formula  system  method  remark  activation energy for reaction out of the adsorbed state from the Arrhenius equation at 250 °C [eV]  log10 of the rate constant from the adsorbed state in s⁻¹ at 250 °C  log10 of the backward rate constant (s⁻¹) at 250 °C  log10 of the site-normalised forward rate (s⁻¹) at 250 °C, reverse step neglected
amorphous SiO2 with 4.1 OH per nm², carrying the product of O-H* + Ru(dmpd)2 → O-Ru(dmpd)* + Hdmpd  reaction Ru(dmpd)* + H2 → RuH* + Hdmpd, supercell area 1.45 nm², p_gas = 10 Pa  transition-state theory on HSE06-D3(BJ)//r2SCAN+rVV10  not checked against measurements; a spin crossing wasn't calculated; one patch of a glass that a learned potential made; the precursor's own reaction is doubtful; the slab has a lower form  0.37  9.6  11.9  3.9